Simulation summary

| Formula | Space group | Case | Method | Remark | Result | observed |
|---|---|---|---|---|---|---|
| alpha-Ga2O3 | R-3c | - | DFT-PBEsol | - | calculated band gap 2.67 eV | band gap = 5.1 eV (α, corundum) |
| RuFe3Pb4 | R3 | - | DFT (LDA) | - | atomic volume 17.7 A^3/atom | - |
| Li2TaNbO6 | R3 | - | DFT (LDA) | doubtful: it includes the strain energy of another functional's geometry | E_form -2.96 eV per atom | - |
| AlInAsSb | No. 160 | -1.5% strain applied along the [0001] axis | DFT-r2SCAN | - | calculated smallest direct gap 0.430 eV | - |
| Cd3ZnS2Se2 | I4/mmm | - | LAK | doubtful: it includes the strain energy of another functional's geometry | E_form -0.67 eV per atom | - |
| scandium indium gallium nitride (Sc2In2GaN5) | No. 160 | - | DFT-PBEsol | doubtful | hole effective mass mh* harmonically averaged over directions 0.447 m0 | - |
| InBa2PO6 | No. 123 | at the lattice parameters of Ba2InVO6 | HSEsol | - | calculated smallest direct gap 2.789 eV | - |
| Mn2SbPSe6 | - | 2D slab | DFT-r2SCAN | not the ground state | average DOS within approximately ±0.2 eV of the Fermi level 0.230 states/eV per atom; spin polarization around the Fermi energy 99.77 %; largest local magnetic moment (spin contribution) 3.852 μ_B | - |
| lead tin oxide (PbSn3O4) | No. 8 | P = 2 GPa | rev-vdW-DF2 | - | calculated band gap 1.22 eV | - |
| indium gallium aluminum oxide (In2GaAlO6) | No. 146 | - | DFT-PBE | - | atomic volume 11.3 A^3/atom | - |
| Zr3Ni2Zn | Fd-3m | - | DFT-PBE | - | a-axis lattice constant 11.78 Å | - |
| SiCO4 | No. 5 | - | HSE06@PBE | - | calculated smallest direct gap 6.944 eV | - |